At the PBE+D4 level, Ba₂H₃NO₆ in P6̄2m (-1% uniaxial strain along [0001]) (remark: doubtful) shows a direction-averaged hole mass mh (harmonic mean) of 1.460 m0.